| crystal | symmetry | case | theory | remark | result |
|---|---|---|---|---|---|
| tetragonal HgAs₂ | #92 | temperature: 600, bands: hse06, carriers: electrons, doping: 19 | r2SCAN's bands fitted to HSE06's (with spin-orbit coupling) | - | HSE06+SOC band gap of the bands used 0.68 eV |
| monoclinic Ge₄Si₅O₁₈ | #5 | - | DD-r2SCANH with spin-orbit coupling | - | excess of the smallest direct bandgap over the fundamental bandgap at the DD-r2SCANH level 0.08 eV |
| In2VTe4 | P-3m1 | - | r2SCAN+rVV10 | - | phonon MFP at 50% of cumulative κ_L at 300 K from the Boltzmann transport equation with r2SCAN 55.2 nm; relative weight of four-phonon processes in the scattering of heat-conducting phonons at 300 K (r2SCAN Boltzmann transport) 10.0 % |
| orthorhombic FeTeSe | #31 | - | r2SCAN+rVV10 | - | magnetic moment per atom 0.00 μB per atom |
| cubic Nd₃Sc₂Ga₃O₁₂ | #230 | - | r²SCAN | - | cell volume per atom 12.9 A^3/atom |
| cubic strontium peroxide | #205 | - | HSE | - | calculated E_gap 5.18 eV |
| monoclinic CaPrMgFeO₆(112̄) surface | #4 | - | r²SCAN | may be polar | surface energy 1.33 J/m^2 |
| hexagonal CsTi₃Bi₅ | #191 | spin-orbit: if heavy | the Boltzmann equation for a metal (on r2SCAN's electron-phonon coupling, with PBEsol's spin-orbit correction) | - | phonon contribution to the electrical resistivity at 300 K at the r2SCAN level, with any spin-orbit coupling (SOC) correction included 44.23 micro-ohm cm; electrical resistivity due to phonon scattering at 300 K along the least resistive direction 29.58 micro-ohm cm; resistivity anisotropy ρ_max/ρ_min 163.47; electronic mean free path ℓ at T = 300 K from r²SCAN, with any spin–orbit coupling correction included 5.9 nm; electron transport relaxation time τ_tr at 300 K (Drude model, r2SCAN, incl. any SOC correction) 9.4 fs; r2SCAN square-wire resistivity ρ (w = 8 nm, T = 300 K, any SOC correction included) 38.9 micro-ohm cm |